{"compound": "Au₇Ni", "space_group": "No. 225", "system": "substitutional indium on the gold site (In_Au) (next to 10 Au and 2 Ni), 1 in 28", "method": "r2SCAN meta-GGA", "mean density of states in a window of roughly ±0.4 eV centred on EF [states/eV per atom]": 0.398}
{"compound": "Nb₂O₁₁W₂", "space_group": "No. 166", "system": "2D form, 2 layers", "method": "EV93", "calculated energy band gap [eV]": 2.6}
{"compound": "NaNiSO4F", "space_group": "C2/c", "method": "r2SCAN meta-GGA", "remark": "not the ground state", "cell length a [Å]": 6.581, "unit cell dimension b [Å]": 8.524, "unit cell dimension c [Å]": 7.080}
{"compound": "Ir₄PdY₅", "space_group": "No. 123", "method": "DFT (PBEsol)", "mean density of states in a window of roughly ±0.4 eV centred on EF [states/eV per atom]": 0.474}
{"compound": "Ag₄CaP₂", "space_group": "No. 136", "system": "(001) facet, 8.2 Å film", "method": "v2-sregTM", "mean density of states in a window of roughly ±0.2 eV centred on EF [states/eV per atom]": 0.324}
{"compound": "B₂C₂Ca", "space_group": "No. 140", "method": "DFT (PBEsol)", "directionally averaged hole effective mass (harmonic mean) [m0]": 0.511, "VRH shear modulus G [GPa]": 100.8, "E_VRH [GPa]": 244.3, "elastic stiffness coefficient c11 [GPa]": 443.8, "elastic stiffness coefficient c12 [GPa]": 230.2, "elastic stiffness coefficient c13 [GPa]": 20.38}
{"compound": "MoNiSi", "space_group": "No. 62", "system": "(010) facet, 9.0 Å film", "method": "DFT (PBEsol)", "surface energy σ [J/m^2]": 3.0}
{"compound": "Ga₂InSn", "space_group": "No. 129", "system": "(101) facet, 12.3 Å film", "method": "DFT (PBEsol)", "work function φ [eV]": 4.1}
{"compound": "CuGe₂Mg₃Y₃", "space_group": "No. 189", "system": "neutral hydrogen interstitial defect (Hᵢ), 27-atom cell", "method": "DFT (PBEsol)", "mean density of states in a window of roughly ±0.4 eV centred on EF [states/eV per atom]": 0.411}
{"compound": "CdClSbTe₂", "space_group": "No. 12", "method": "r2SCAN meta-GGA", "formation energy from the elements [eV/atom]": -0.5}
{"compound": "HfPd2Au", "space_group": "P4/mmm", "system": "(110) surface, 12.1 Å film", "method": "r2SCAN+SOC", "remark": "doubtful: it includes the strain energy of another functional's geometry", "surface energy σ [J/m^2]": 1.4}
{"compound": "Co2AgS4", "space_group": "I41/amd", "system": "Pb substituting for Ag, 1 in 4", "method": "HSE06 hybrid DFT", "mean density of states in a window of roughly ±0.4 eV centred on EF [states/eV per atom]": 0.152}